Calculated properties

Calculations on Na2TiAs2 (Ibam, #72) with r2SCAN meta-GGA yield an ε_inf of 9.04.

Calculations on LiZnP (P63mc, #186) with r2SCAN meta-GGA yield a total magnetic moment per atom of 0.00 μ_B/atom.

Calculations on KCN (Pmmn) with r2SCAN meta-GGA yield a total magnetic moment per atom of 0.00 μ_B/atom.

With r2SCAN, for the best-conducting or the mean polarisation, we obtain for BaAg2Sn2 (I4/mmm, #139) a lowest plasmon energy for the electric field along the most conductive direction or averaged over directions of 11.19 eV.

With r2SCAN+rVV10, we obtain for Ta3SeI4Br3 (P3m1, #156) a theoretical min. direct gap of 0.95 eV.

Calculations on NdPtAsO (Pmmn) with r2SCAN+rVV10 yield a volume per atom of 17.8 A^3/atom.

With DFT (PBEsol), we obtain for Hf2GeTe2 (R-3m, #166) a ρ(300 K) of 20.9 micro-ohm cm.

Calculations on CaCdCl4 (R-3m, #166) with r2SCAN+rVV10 yield a frequency of the highest optical mode at q = 0 neglecting LO–TO splitting of 302 cm-1, a frequency of the most intense Raman mode in the 120–400 cm⁻¹ range of 220 cm-1, an absolute Raman efficiency of the dominant line in the 120–400 cm⁻¹ window of 145.6 10⁻⁹ per cm and steradian, a total Raman dS/dΩ (non-LO modes, 120–400 cm⁻¹) of 227.0 10⁻⁹ per cm and steradian and an area of the most intense Raman band in the 120–400 cm⁻¹ range as a percentage of the full-spectrum area of 64 %.

With r2SCAN, from the Fermi surface, we obtain for YCo3Ge2 (P6/mmm, #191) a ⟨ħω_p⟩ of 4.18 eV.

With r2SCAN meta-GGA, we obtain for Li2Mo3Ir15 (P2/m, #10) a mass per unit volume of 18.77 g/cm3, an energy relative to competing phases of 36 meV/atom, a cohesive energy of the solid of 6.60 eV atom⁻¹ and a total DOS at the Fermi energy of 0.70 per eV per atom.

With r2SCAN meta-GGA, we obtain for zinc blende CdTe a mass per unit volume of 5.65 g/cm3, an energy relative to competing phases of -333 meV/atom and a cohesive energy of the solid of 2.24 eV atom⁻¹. Experiment gives it a density of 5.86 g/cm³ (cubic) and a cohesive energy of 2.08 eV per atom (β, 298 K).

With r2SCAN meta-GGA, we obtain for Tl3NbO4 (P63, #173) a volume per atom of 24.6 A^3/atom.